Simulation summary

| Compound | Symmetry | Case | Theory | Remark | Result |
|---|---|---|---|---|---|
| CaF<sub>6</sub>Sn<sub>2</sub> | P-1 | conduction-band electrons | HSE06 with spin–orbit coupling | - | Seebeck coefficient S at T = 900 K and doping concentration 1e+18 cm⁻³ -707 μV K⁻¹; Seebeck coefficient S at T = 900 K and doping concentration 1e+19 cm⁻³ -509 μV K⁻¹; Seebeck coefficient S at T = 900 K and doping concentration 1e+20 cm⁻³ -314 μV K⁻¹; Seebeck coefficient S at T = 900 K and doping concentration 1e+21 cm⁻³ -139 μV K⁻¹ |
| Zn3P2S8 | P-4n2 | holes | r2SCAN with spin–orbit coupling | - | Seebeck coefficient S at T = 900 K and doping concentration 1e+18 cm⁻³ 721 μV K⁻¹; Seebeck coefficient S at T = 900 K and doping concentration 1e+19 cm⁻³ 523 μV K⁻¹; Seebeck coefficient S at T = 900 K and doping concentration 1e+20 cm⁻³ 328 μV K⁻¹; Seebeck coefficient S at T = 900 K and doping concentration 1e+21 cm⁻³ 154 μV K⁻¹ |
| SrZr(PO4)2 | P-1 | electrons | r2SCAN with spin–orbit coupling | The electrons are so heavy that they may hop rather than move in bands, which the calculation assumes | Seebeck coefficient S at T = 900 K and doping concentration 1e+18 cm⁻³ -807 μV K⁻¹; Seebeck coefficient S at T = 900 K and doping concentration 1e+19 cm⁻³ -609 μV K⁻¹; Seebeck coefficient S at T = 900 K and doping concentration 1e+20 cm⁻³ -410 μV K⁻¹; Seebeck coefficient S at T = 900 K and doping concentration 1e+21 cm⁻³ -209 μV K⁻¹ |
| MgNb2O6 | P42/mnm | holes | HSE06 with spin–orbit coupling | - | Seebeck coefficient S at T = 900 K and doping concentration 1e+18 cm⁻³ 714 μV K⁻¹; Seebeck coefficient S at T = 900 K and doping concentration 1e+19 cm⁻³ 516 μV K⁻¹; Seebeck coefficient S at T = 900 K and doping concentration 1e+20 cm⁻³ 320 μV K⁻¹; Seebeck coefficient S at T = 900 K and doping concentration 1e+21 cm⁻³ 141 μV K⁻¹ |
| Bi<sub>3</sub>O<sub>7</sub>Sc | C222<sub>1</sub> | conduction-band electrons | HSE06 with spin–orbit coupling | - | Seebeck coefficient S at T = 900 K and doping concentration 1e+18 cm⁻³ -55 μV K⁻¹; Seebeck coefficient S at T = 900 K and doping concentration 1e+19 cm⁻³ -61 μV K⁻¹; Seebeck coefficient S at T = 900 K and doping concentration 1e+20 cm⁻³ -111 μV K⁻¹; Seebeck coefficient S at T = 900 K and doping concentration 1e+21 cm⁻³ -105 μV K⁻¹ |
| As<sub>3</sub>Ga<sub>3</sub>In<sub>2</sub>S<sub>3</sub> | Pmm2 | conduction-band electrons | r2SCAN with spin–orbit coupling | - | Seebeck coefficient S at T = 900 K and doping concentration 1e+18 cm⁻³ -393 μV K⁻¹; Seebeck coefficient S at T = 900 K and doping concentration 1e+19 cm⁻³ -209 μV K⁻¹; Seebeck coefficient S at T = 900 K and doping concentration 1e+20 cm⁻³ -105 μV K⁻¹ |
| α-cristobalite germania | P4<sub>1</sub>2<sub>1</sub>2 | hole transport | HSE06 with spin–orbit coupling | - | Seebeck coefficient S at T = 900 K and doping concentration 1e+18 cm⁻³ 855 μV K⁻¹; Seebeck coefficient S at T = 900 K and doping concentration 1e+19 cm⁻³ 657 μV K⁻¹; Seebeck coefficient S at T = 900 K and doping concentration 1e+20 cm⁻³ 459 μV K⁻¹; Seebeck coefficient S at T = 900 K and doping concentration 1e+21 cm⁻³ 268 μV K⁻¹ |
| Zn2Ga2O5 | R3m | electrons | HSE06 with spin–orbit coupling | - | Seebeck coefficient S at T = 900 K and doping concentration 1e+18 cm⁻³ -465 μV K⁻¹; Seebeck coefficient S at T = 900 K and doping concentration 1e+19 cm⁻³ -270 μV K⁻¹; Seebeck coefficient S at T = 900 K and doping concentration 1e+20 cm⁻³ -105 μV K⁻¹ |
| BaYAgS3 | Cmcm | holes | r2SCAN with spin–orbit coupling | - | Seebeck coefficient S at T = 900 K and doping concentration 1e+18 cm⁻³ 712 μV K⁻¹; Seebeck coefficient S at T = 900 K and doping concentration 1e+19 cm⁻³ 514 μV K⁻¹; Seebeck coefficient S at T = 900 K and doping concentration 1e+20 cm⁻³ 321 μV K⁻¹; Seebeck coefficient S at T = 900 K and doping concentration 1e+21 cm⁻³ 149 μV K⁻¹ |
| N<sub>4</sub>WZn<sub>3</sub> | I-42m | conduction-band electrons | r2SCAN with spin–orbit coupling | - | Seebeck coefficient S at T = 900 K and doping concentration 1e+18 cm⁻³ -706 μV K⁻¹; Seebeck coefficient S at T = 900 K and doping concentration 1e+19 cm⁻³ -508 μV K⁻¹; Seebeck coefficient S at T = 900 K and doping concentration 1e+20 cm⁻³ -312 μV K⁻¹; Seebeck coefficient S at T = 900 K and doping concentration 1e+21 cm⁻³ -131 μV K⁻¹ |
| γ-PdCl2 | P21/c | holes | r2SCAN with spin–orbit coupling | The undoped crystal's own electrons and holes change the coefficient by 10 μV/K or more up to 10¹⁸ per cm³ at 600 K and up to 10¹⁹ at 900 K, and the second set's often at heavier doping and lower temperature too. Those values, of which some even have their sign reversed, hang on the gap, and on giving electrons and holes the same relaxation time. r2SCAN usually makes a gap too narrow. HSE06 gives these bands a gap of 2.08 eV | Seebeck coefficient S at T = 900 K and doping concentration 1e+18 cm⁻³ -186 μV K⁻¹; Seebeck coefficient S at T = 900 K and doping concentration 1e+19 cm⁻³ 398 μV K⁻¹; Seebeck coefficient S at T = 900 K and doping concentration 1e+20 cm⁻³ 381 μV K⁻¹; Seebeck coefficient S at T = 900 K and doping concentration 1e+21 cm⁻³ 205 μV K⁻¹ |
| CdCu<sub>2</sub>SSe<sub>3</sub>Sn | Cm | conduction-band electrons | HSE06 with spin–orbit coupling | - | Seebeck coefficient S at T = 900 K and doping concentration 1e+18 cm⁻³ -339 μV K⁻¹; Seebeck coefficient S at T = 900 K and doping concentration 1e+19 cm⁻³ -184 μV K⁻¹; Seebeck coefficient S at T = 900 K and doping concentration 1e+20 cm⁻³ -82 μV K⁻¹ |
| LaNb<sub>7</sub>O<sub>19</sub> | P321 | conduction-band electrons | HSE06 with spin–orbit coupling | - | Seebeck coefficient S at T = 900 K and doping concentration 1e+18 cm⁻³ -709 μV K⁻¹; Seebeck coefficient S at T = 900 K and doping concentration 1e+19 cm⁻³ -510 μV K⁻¹; Seebeck coefficient S at T = 900 K and doping concentration 1e+20 cm⁻³ -311 μV K⁻¹; Seebeck coefficient S at T = 900 K and doping concentration 1e+21 cm⁻³ -111 μV K⁻¹ |
| Ba2RuH6 | Fm-3m | holes | HSE06 with spin–orbit coupling | The holes are so heavy that they may hop rather than move in bands, which the calculation assumes | Seebeck coefficient S at T = 900 K and doping concentration 1e+18 cm⁻³ 887 μV K⁻¹; Seebeck coefficient S at T = 900 K and doping concentration 1e+19 cm⁻³ 689 μV K⁻¹; Seebeck coefficient S at T = 900 K and doping concentration 1e+20 cm⁻³ 491 μV K⁻¹; Seebeck coefficient S at T = 900 K and doping concentration 1e+21 cm⁻³ 295 μV K⁻¹ |
| Ga<sub>2</sub>InSb<sub>3</sub> | Cc | conduction-band electrons | r2SCAN with spin–orbit coupling | The undoped crystal's own electrons and holes change the coefficient by 10 μV/K or more up to 10¹⁸ per cm³ at 600 K and up to 10¹⁹ at 900 K, and the second set's often at heavier doping and lower temperature too. Those values hang on the gap, and on giving electrons and holes the same relaxation time. r2SCAN usually makes a gap too narrow. HSE06 gives these bands a gap of 0.40 eV | Seebeck coefficient S at T = 900 K and doping concentration 1e+18 cm⁻³ -168 μV K⁻¹; Seebeck coefficient S at T = 900 K and doping concentration 1e+19 cm⁻³ -237 μV K⁻¹; Seebeck coefficient S at T = 900 K and doping concentration 1e+20 cm⁻³ -176 μV K⁻¹ |
| Hg3SiS2F6 | P-3m1 | electrons | HSE06 with spin–orbit coupling | - | Seebeck coefficient S at T = 900 K and doping concentration 1e+18 cm⁻³ -588 μV K⁻¹; Seebeck coefficient S at T = 900 K and doping concentration 1e+19 cm⁻³ -390 μV K⁻¹; Seebeck coefficient S at T = 900 K and doping concentration 1e+20 cm⁻³ -200 μV K⁻¹; Seebeck coefficient S at T = 900 K and doping concentration 1e+21 cm⁻³ -59 μV K⁻¹ |
| LiCl·H<sub>2</sub>O | Cmcm | hole transport | r2SCAN with spin–orbit coupling | - | Seebeck coefficient S at T = 900 K and doping concentration 1e+18 cm⁻³ 881 μV K⁻¹; Seebeck coefficient S at T = 900 K and doping concentration 1e+19 cm⁻³ 683 μV K⁻¹; Seebeck coefficient S at T = 900 K and doping concentration 1e+20 cm⁻³ 485 μV K⁻¹; Seebeck coefficient S at T = 900 K and doping concentration 1e+21 cm⁻³ 289 μV K⁻¹ |
| MgNb<sub>2</sub>O<sub>4</sub> | Pbcm | conduction-band electrons | r2SCAN with spin–orbit coupling | - | Seebeck coefficient S at T = 900 K and doping concentration 1e+18 cm⁻³ -766 μV K⁻¹; Seebeck coefficient S at T = 900 K and doping concentration 1e+19 cm⁻³ -569 μV K⁻¹; Seebeck coefficient S at T = 900 K and doping concentration 1e+20 cm⁻³ -371 μV K⁻¹; Seebeck coefficient S at T = 900 K and doping concentration 1e+21 cm⁻³ -179 μV K⁻¹ |
| α-boron suboxide | - | conduction-band electrons | r2SCAN with spin–orbit coupling | - | Seebeck coefficient S at T = 900 K and doping concentration 1e+18 cm⁻³ -494 μV K⁻¹; Seebeck coefficient S at T = 900 K and doping concentration 1e+19 cm⁻³ -299 μV K⁻¹; Seebeck coefficient S at T = 900 K and doping concentration 1e+20 cm⁻³ -125 μV K⁻¹ |
| SnGe2F6 | C2/c | electrons | r2SCAN with spin–orbit coupling | - | Seebeck coefficient S at T = 900 K and doping concentration 1e+18 cm⁻³ -711 μV K⁻¹; Seebeck coefficient S at T = 900 K and doping concentration 1e+19 cm⁻³ -513 μV K⁻¹; Seebeck coefficient S at T = 900 K and doping concentration 1e+20 cm⁻³ -317 μV K⁻¹; Seebeck coefficient S at T = 900 K and doping concentration 1e+21 cm⁻³ -136 μV K⁻¹ |
| Bi<sub>2</sub>ClO<sub>4</sub>Y | P4/mmm | conduction-band electrons | HSE06 with spin–orbit coupling | - | Seebeck coefficient S at T = 900 K and doping concentration 1e+18 cm⁻³ -494 μV K⁻¹; Seebeck coefficient S at T = 900 K and doping concentration 1e+19 cm⁻³ -298 μV K⁻¹; Seebeck coefficient S at T = 900 K and doping concentration 1e+20 cm⁻³ -126 μV K⁻¹ |
| orthorhombic lanthanum indate | Pnma | conduction-band electrons | HSE06 with spin–orbit coupling | - | Seebeck coefficient S at T = 900 K and doping concentration 1e+18 cm⁻³ -530 μV K⁻¹; Seebeck coefficient S at T = 900 K and doping concentration 1e+19 cm⁻³ -334 μV K⁻¹; Seebeck coefficient S at T = 900 K and doping concentration 1e+20 cm⁻³ -153 μV K⁻¹ |
| ordered Mg<sub>0.25</sub>Hg<sub>0.25</sub>Zn<sub>0.5</sub>Se | I-42m | hole transport | HSE06 with spin–orbit coupling | - | Seebeck coefficient S at T = 900 K and doping concentration 1e+18 cm⁻³ 690 μV K⁻¹; Seebeck coefficient S at T = 900 K and doping concentration 1e+19 cm⁻³ 492 μV K⁻¹; Seebeck coefficient S at T = 900 K and doping concentration 1e+20 cm⁻³ 300 μV K⁻¹; Seebeck coefficient S at T = 900 K and doping concentration 1e+21 cm⁻³ 138 μV K⁻¹ |
| thallium gallium diselenide | I4/mcm | hole transport | HSE06 with spin–orbit coupling | - | Seebeck coefficient S at T = 900 K and doping concentration 1e+18 cm⁻³ 266 μV K⁻¹; Seebeck coefficient S at T = 900 K and doping concentration 1e+19 cm⁻³ 401 μV K⁻¹; Seebeck coefficient S at T = 900 K and doping concentration 1e+20 cm⁻³ 214 μV K⁻¹; Seebeck coefficient S at T = 900 K and doping concentration 1e+21 cm⁻³ 62 μV K⁻¹ |